Calculated properties

Task: estimate the transition-state theory with Eckart tunneling on PBE0-D3(BJ)//ωB97X-D3(BJ) result for the gas-phase abstraction Ta((CH3)3CN)(N(CH3)2)3 + H → Ta(CH3C(CH2)(CH3)N)(N(CH3)2)3 + H2 (remark: not checked against measurements).
Answer: log10 rate constant (cm3 molecule-1 s-1, 100 °C, high-P limit) -13.9, log10 rate constant (cm3 molecule-1 s-1, 200 °C, high-P limit) -13.1, log10 rate constant (cm3 molecule-1 s-1, 300 °C, high-P limit) -12.6 and log10 rate constant (cm3 molecule-1 s-1, 400 °C, high-P limit) -12.2

Task: estimate the transition-state theory with Eckart tunneling on r2SCAN-D4//ωB97X-D3(BJ) result for the gas-phase reaction MoO2Br2 + Si(OSiH3)3 → MoO2Br + SiBr(OSiH3)3 (second reactant: a molecular model of an E′ centre, which is a threefold Si with an unpaired electron; surface modeled: silica) (remark: not checked against measurements; the pair has a much lower bound form, so the molecule may stay on the site instead; part of the path wasn't followed, so the barrier may be higher; overstated, as the saddle lies below the reactants; another path may be far faster).
Answer: log10 rate constant (cm3 molecule-1 s-1, 100 °C, high-P limit) -14.1, log10 rate constant (cm3 molecule-1 s-1, 200 °C, high-P limit) -14.6, log10 rate constant (cm3 molecule-1 s-1, 300 °C, high-P limit) -14.9 and log10 rate constant (cm3 molecule-1 s-1, 400 °C, high-P limit) -15.1